formula & symmetry & case & method & remark & result \\
\hline
beta-silicon nitride & - & germanium substitutional on nitrogen, charge 0, spin 1/2, on the N site with 3 Si at a mean 1.73 Å, about C3h symmetry, nucleus: N with 3 Si at 1.71 to 1.74 Å, 3.04 Å from the atom with the most spin, mean of 6 alike & PBEsol on HSE06 geometries & this charge is never the stable one & ¹⁴N isotropic hyperfine coupling constant 5.59 MHz; ¹⁴N dipolar HFCC A$_{dip}$ (A∥ = A$_{iso}$ + 2A_dip) 0.84 MHz; ¹⁴N NQCC -2.04 MHz; Voronoi atomic spin population ρ 0.018 electrons \\
a-GaZnO (Ga:Zn = 1:1) & - & Zn atom (neighbours O at 1.87, 1.95, 1.96 and 1.97 Å; nearest metal Zn at 3.02 Å), pristine structure from quench run 1 & r2SCAN ΔSCF & not checked against measurements; a learned potential made the glass & zinc 2p core-level binding energy minus its mean value in the film without defects -0.37 eV \\
gas-phase reaction MgCl(NEtMe) → MgCl + NEtMe & - & - & PBE0-D3(BJ) & not checked against measurements & bond dissociation enthalpy at 298 K 267.9 kJ mol⁻¹; reaction entropy at 298 K and 1 bar 164 J/(mol K) \\
gas-phase reaction Mg(nPr)Cl → MgCl + nPr & - & - & a collision-limit estimate on ωB97M-V//PBE0-D3(BJ) & not checked against measurements & upper limit of log10 k∞ (k∞ in s⁻¹) at 200 °C -9.5; upper limit of log10 k∞ (k∞ in s⁻¹) at 300 °C -4.7; upper limit of log10 k∞ (k∞ in s⁻¹) at 400 °C -1.3 \\
cubic Sc2O3 & Ia-3 & vacancy of O next to a vacancy of O, in its lowest form at each charge & DFT (r2SCAN) & not checked against measurements & ΔV$_{rel}$ (q = +1, E$_F$ = E$_V$) 0.9 Å^3; ΔV$_{rel}$ (q = +1, E$_F$ = E$_C$) 2.2 Å^3 \\
gas-phase oxidative addition of H₂O to RhCl(PF₃) to form RhH(OH)Cl(PF₃) & - & - & PBE0-D3(BJ)//ωB97X-D3(BJ) & the same calculation in ωB97M-V missed its lab check on transition metals' reaction enthalpies; a species has a lower, rearranged form & enthalpy of reaction at 298 K -24.3 kJ mol⁻¹ \\
amorphous In-Ga-Zn oxide (In:Ga:Zn = 1:2:1) & - & Ga atom (neighbours O at 1.87, 1.94, 2.00, 2.00 and 2.03 Å; nearest metal Ga at 2.95 Å; 1.85 Å from the defect) at an O vacancy (charge +1; the missing O was bonded to 3 Ga; nearest metals Ga at 1.8 Å, Ga at 1.9 Å, Ga at 2.1 Å, Zn at 2.7 Å and Ga at 3.6 Å) & HSE06 on r2SCAN geometries & not checked against measurements; a learned potential made the glass; this method's Ga and In couplings were 30 to 70% too small in two measured radicals; the isotropic part lacks core polarization; this form is never the stable one in HSE06 & isotropic hyperfine coupling a$_{iso}$ of gallium-69 52.8 MHz; ⁶⁹Ga principal HFCC (smallest in magnitude) 40.4 MHz; ⁶⁹Ga hyperfine coupling A$_{yy}$ (intermediate-magnitude principal value) 41.8 MHz; ⁶⁹Ga hyperfine coupling A$_{zz}$ (largest-magnitude principal value) 76.2 MHz \\
CH$_3$CH$_2$OH* → CH$_3$CHOH* + H* on Ru(0001) & - & - & r2SCAN+rVV10//rev-vdW-DF2 & not checked against measurements & ΔE$_r$ (each adsorbed species calculated separately) -0.31 eV \\
CHCH$_2$OH* → CCH$_2$OH* + H* on Ir(111) & - & - & harmonic transition-state theory on r2SCAN+rVV10//rev-vdW-DF2 & the same calculation in rev-vdW-DF2 missed its lab check on barriers & log10(k$_f$/s⁻¹) at 200 °C 9.8; log10(k$_f$/s⁻¹) at 300 °C 10.3; log10(k$_f$/s⁻¹) at 400 °C 10.7; log10(k$_{rev}$/s⁻¹) at 300 °C, per site at unit coverages 4.3 \\
monoclinic (P21/c) ZrO2 with Gd on 6.25% of the cation sites, Ga on 6.25% of the cation sites and compensating vacancies on 3.12% of the O sites & - & stress-free, one quasi-random Zr28Gd2Ga2O62 cell & DFT (r2SCAN) & not checked against measurements & direction-averaged optical permittivity 4.71 \\
SiBr$_2$I* dissociation into SiBrI* and Br* on the Si-terminated C49-TiSi$_2$(021) surface (a < c < b) & - & - & r2SCAN+rVV10//rev-vdW-DF2 & the same calculation in rev-vdW-DF2 missed its lab check; the surface itself rearranges; a bond is so stretched that an adsorbate may be little more than its pieces; the barrier may be far too high, as the path may not begin at the reactant's lowest pose & E$_a$ from the adsorbed reactant 0.64 eV \\
a-InGaO (In:Ga = 3:1) & - & O atom (bonded to 4 In; 3.21 Å from the defect) at interstitial H (charge -1; as a hydroxyl; nearest metals In at 2.5 Å, In at 2.5 Å, In at 2.8 Å, In at 3.0 Å and In at 3.1 Å) & HSE06 on r2SCAN geometries & such values missed their lab check; a learned potential made the glass; it may ionize in a larger cell; metals trap two of the electrons, and in HSE06 such forms are almost never as stable as charge +1; includes a lasting rearrangement of the glass & ¹⁷O quadrupole coupling C_Q (eQV_zz/h) 2.36 MHz \\
low-density a-InGaZnO$_4$ model with ρ = 5.53 g·cm⁻³ & - & In atom (neighbours O at 2.06, 2.08, 2.17 and 2.25 Å; H at 1.88 Å; nearest metal In at 3.09 Å; 1.88 Å from the defect) at an O vacancy holding one H (charge +1; as H on metal; the missing O was bonded to 2 In and 1 Ga; nearest metals In at 2.0 Å, In at 2.2 Å, Ga at 2.9 Å, Ga at 3.1 Å and Zn at 3.2 Å) & LAK ΔSCF on r2SCAN geometries & not checked against measurements; a learned potential made the glass; without the cell's charged background, about 0.2 eV higher per unit of positive charge & indium 3d core-level binding energy minus its mean value in the film without defects 0.12 eV \\
LiNbO3 & R3c & LiNbO3-type structure, in compression along [0001], other stresses relaxed & DFT-PBEsol & - & true compressive stress at 0.8% compression 1.58 GPa; true compressive stress at 2% compression 3.97 GPa; true compressive stress at 4% compression 7.99 GPa; true compressive stress at 6% compression 12.0 GPa; true compressive stress at 8% compression 16.0 GPa; true compressive stress at 10% compression 20.0 GPa \\
interstitial H in amorphous In-Ga-Zn oxide (In:Ga:Zn = 1:3:6) & - & 154-atom sample no. 1, Fermi level at the conduction band minimum, against ½H2 & hybrid DFT (HSE06) & a learned potential made the glass; the activation energy is too high, to judge by measurements & sum of the lowest formation energy and the long-range migration barrier, charge +1 0.47 eV \\
wurtzite-structure GaN with 33.3% of its cation sites occupied by In & - & film orientation (0001), +1% biaxial strain, Ga$_{32}$In$_{16}$N$_{48}$ simulation cell, one quasi-random structure & r2SCAN+rVV10 & not checked against measurements & ε$_{11}$^S (static, ⊥ c) 11.03; low-frequency dielectric constant for E ∥ c, clamped cell 12.05 \\
a-SiO$_2$ with 4.1 surface OH sites per nm² & - & band of the C-C stretch of CH bonded to two C (mixed with the bend of CH bonded to two C; skeletal bend at Si bonded to C and three O; the 3rd highest in wavenumber of 4 such; one mode per cell) at the reacting site after the step O-H* + SiPh(OMe)3 → O-SiPh(OMe)2* + MeOH, 1.5 nm² per periodic cell & DFT-PBEsol & one small patch, and a learned potential made the glass; the product may have lower forms & average interatomic distance in the bonds that stretch 1.402 Å \\
a-GaZnO (Ga:Zn = 2:1) & - & Ga atom (bonded to 4 O; 3.69 Å from the defect) at an O vacancy holding one H (charge +1; as H on metal; the missing O was bonded to 3 Ga; nearest metals Ga at 1.8 Å, Ga at 2.0 Å, Ga at 2.3 Å, Zn at 3.2 Å and Ga at 3.3 Å) & HSE06 on r2SCAN geometries & such values missed their lab check; a learned potential made the glass; the sign means little, as η is near 1 & NQCC C_Q for Ga-71 -11.1 MHz \\
a-HfO$_2$ slab with 6.7 surface OH per nm² & - & reaction [C6H6N]* + Ru(EtCp)2 → EtCp* + [C6H6N]Ru(EtCp) (Ru(EtCp)2 = bis(ethylcyclopentadienyl)ruthenium) at a full inhibitor layer of aniline (bound by aniline + OH* → C6H6N* + H2O; 4.2 per nm²), at a gas pressure of 10 Pa, in a 1.19 nm² simulation cell & transition-state theory on HSE06-D3(BJ)//r2SCAN+rVV10 & not checked against measurements; from a constrained structure, not a true saddle; one patch of a glass that a learned potential made; the final products' energy is unknown; with estimated vibrations & log10 of the net rate per site in s⁻¹ at 150 °C, ignoring competing reactions -64.9; log10 of the net rate per site in s⁻¹ at 250 °C, ignoring competing reactions -52.9; log10 of the net rate per site in s⁻¹ at 350 °C, ignoring competing reactions -44.7 \\
Ni/Si-terminated NiSi(111) with O in a subsurface interstitial position & - & axes b < a < c, 1.3 O atoms/nm², most stable site 2.15 to 4.3 Å deep & rev-vdW-DF2 & - & perpendicular height of oxygen measured from the outermost atoms of the clean surface -2.81 Å; shortest O–Si distance 1.72 Å; shortest O–Ni distance 2.01 Å; Bader charge on O -1.46 e \\
gaseous BH2OH & - & 10 Pa in 100 Pa of N2 & unimolecular rate theory on ωB97M(2)//PBE0-D3(BJ) & the same calculation in ωB97M-V missed its lab check on main-group rates & log10(k$_{tot}$/s⁻¹) for one-step unimolecular decomposition at 100 °C -21.1; log10(k$_{tot}$/s⁻¹) for one-step unimolecular decomposition at 200 °C -14.2; log10(k$_{tot}$/s⁻¹) for one-step unimolecular decomposition at 300 °C -9.7; log10(k$_{tot}$/s⁻¹) for one-step unimolecular decomposition at 400 °C -6.6; T(k$_{tot}$ = 0.01 s⁻¹) for one-step unimolecular decomposition 640 °C \\
clean tungsten (110) surface & - & MoO2Cl2 adsorbed on a full inhibitor layer of aniline (bound by aniline → C6H6N* + ½ H2; 2.0 per nm²), in-plane cell area 1.48 nm² & optB88-vdW//r2SCAN+rVV10 & not checked against measurements & ΔE$_{ads}$ for the molecularly adsorbed state (negative = stable) -4.06 eV \\
OH-terminated wurtzite ZnO(0001) (5.6 bridging OH nm⁻²) & - & band of the symmetric Si-C stretch of CH3 bonded to Si (one mode per cell) at the reacting site after the step O-H* + SiMe3(NMe2) → O-SiMe3* + HNMe2, 1.1 nm² per periodic cell & DFT-PBEsol & the slab has an unscreened polarization field; the product may have lower forms & average interatomic distance in the bonds that stretch 1.884 Å \\
amorphous In-Ga-Zn oxide (In:Ga:Zn = 5:1:3) & - & O vacancy (charge +1; the missing O was bonded to 3 In and 1 Zn; nearest metals Zn at 1.8 Å, In at 2.2 Å, In at 2.3 Å, In at 2.5 Å and In at 3.6 Å) & hybrid DFT (HSE06) & not checked against measurements; a learned potential made the glass; it may ionize in a larger cell & energy above the average of the two neighbouring charge states (positive values indicate a form that is never stable) 0.25 eV \\
neutral Mn atom interacting with a neutral Br atom in vacuum & - & lowest state found, V(r)/(Z_1Z_2e²/4πε_0r) & scalar-relativistic r2SCAN & not checked against measurements & Coulomb screening function at an internuclear distance of 0.25 Å 0.181; Coulomb screening function at an internuclear distance of 0.3 Å 0.143; Coulomb screening function at an internuclear distance of 0.35 Å 0.114; Coulomb screening function at an internuclear distance of 0.4 Å 0.0883; Coulomb screening function at an internuclear distance of 0.45 Å 0.0697; Coulomb screening function at an internuclear distance of 0.5 Å 0.0562 \\
aqueous Si–N cleavage of the Si(NH$_2$)(OH)$_2$-NHSiH$_3$ cluster model of SiN_x with water as the reactant and H$_3$PO$_4$ as the promoter & - & explicit solvation by 3 further H2O, 1 mol dm⁻³ etchant, by an associative mechanism & ωB97M-V/C-PCM//B3LYP-D4 & this method missed its lab check; probably overstates the barrier, as another protonated group would leave first; ωB97M-V's Si-N barriers are far below those from measured etch rates & Gibbs energy of activation at 25 °C taken as the largest increase from the reactants or any preceding minimum on or off the reaction path 36.7 kJ mol⁻¹; log10(k$_{Eyring}$/s⁻¹) per bond at 25 °C with 1 mol/L etchant 6.4 \\
elementary step CHNH* → CH* + NH* on Ti$_5$Si$_3$(0001) with mixed Si/Ti termination & - & - & harmonic transition-state theory on RPBE//rev-vdW-DF2 & the program warned about an electronic state; its magnetic state may differ from rev-vdW-DF2's & log10(k$_{rev}$/s⁻¹) at 300 °C, per site at unit coverages -6.1 \\
molybdenum (Mo) & Im$\bar{3}$m, No. 229 & substitutional osmium & RPBE + defect scattering theory & - & residual resistivity per atomic percent in the dilute limit 1.37 μΩ cm per at.% \\
the aqueous cleavage of the Si-N bond of Si(OH)3-NH2 (a cluster model of silicon nitride) by HF with H3O⁺ & - & 3 further explicit waters, etchant at 1 mol/L, its parts already together, associative path & ωB97M-V/SMD//B3LYP-D4 & this method missed its lab check; ωB97M-V's Si-N barriers are far below those from measured etch rates & Gibbs free energy barrier at 25 °C (largest rise from the reactants or any preceding minimum) 24.6 kJ mol⁻¹; log10 of the pseudo-first-order Eyring rate constant per bond in s⁻¹ at 25 °C and 1 mol/L preassociated etchant 8.5 \\
one additional O atom incorporated in an amorphous TiSi matrix & - & 1 cell, minimum-energy site, neighbor distances d(Ti) = 1.94, 1.98, 1.99, 2.02 Å, excl. ZPE & RPBE on rescaled r2SCAN geometries & not checked against measurements; a learned potential made the glass & solution energy per atom at the energetically most favourable site, relative to spin-triplet O$_2$(g) -3.40 eV \\
amorphous multicomponent oxide with In, Ga and Zn cations in a mole ratio of 2:1:1 & - & O atom (bonded to 2 In, 1 Ga and 1 Zn; 3.24 Å from the defect) at interstitial H (charge +1; as a hydroxyl; nearest metals Zn at 2.6 Å, In at 2.6 Å, In at 2.6 Å, Zn at 3.0 Å and Ga at 3.0 Å) & DFT (r2SCAN) & such values missed their lab check; a learned potential made the glass & ¹⁷O quadrupole coupling C_Q (eQV_zz/h) -3.84 MHz; quadrupolar asymmetry 0.35 \\
amorphous In-Ga oxide (In:Ga = 1:1) & - & O atom (bonded to 1 In and 2 Ga at 1.81 to 2.32 Å), defect-free, quenched sample 2 & DFT (r2SCAN) & such values missed their lab check; a learned potential made the glass & ¹⁷O quadrupole coupling C_Q (eQV_zz/h) -3.85 MHz; quadrupolar asymmetry 0.79 \\